Compound & Space group & Functional & CIE 1976 lightness & Colour parameter a* & Yellowness (b*) & Colour coordinate C* (CIELAB) \\
\hline
YPdPtIn & P$\bar{6}$m2, No. 187 & r2SCAN & 73 & 4 & 5 & 7 \\
Zr$_{6}$Ru$_{5}$Ir & Immm, No. 71 & r2SCAN & 75 & 3 & 1 & 3 \\
Ni$_{4}$Zn$_{3}$Ga$_{2}$ & C2/m, No. 12 & r2SCAN & 75 & 3 & 7 & 8 \\
SrRhC$_{2}$ & P4$_{1}$, No. 76 & r2SCAN & 65 & -2 & -3 & 4 \\
CaLu$_{2}$ & Fd$\bar{3}$m, No. 227 & r2SCAN & 80 & 4 & -6 & 7 \\
Ta$_{4}$C$_{2}$AsP & P$\bar{6}$m2, No. 187 & r2SCAN & 77 & 0.00 & 6 & 6 \\
Zr$_{2}$GaP & P2$_{1}$/m, No. 11 & r2SCAN & 76 & 0.00 & 4 & 4 \\
HfPt$_{12}$Sn$_{3}$ & P4/mmm, No. 123 & r2SCAN & 83 & -3 & 3 & 4 \\
AgGe$_{2}$SiP$_{4}$ & Fmm2, No. 42 & r2SCAN & 67 & 1 & -2 & 3 \\
MoMnB3 & Cmcm & r2SCAN & 81 & 0.00 & 0.00 & 0.00 \\
Sc$_{2}$Pd$_{5}$In & Pbam, No. 55 & r2SCAN & 80 & 1 & -1 & 1 \\
Ti$_{5}$Si$_{2}$Bi & I4/mcm, No. 140 & r2SCAN & 75 & 0.00 & 5 & 5 \\
BaCoAl$_{6}$ & P4/mmm, No. 123 & r2SCAN & 78 & 1 & -2 & 2 \\
Ca$_{3}$ZnIn$_{2}$ & Cmmm, No. 65 & r2SCAN & 81 & 1 & 2 & 2 \\
Zr$_{2}$PdPt & Pmn2$_{1}$, No. 31 & r2SCAN & 76 & 1 & 7 & 7 \\
CaAg$_{4}$Al$_{8}$ & I4/mmm, No. 139 & r2SCAN & 86 & 0.00 & -3 & 3 \\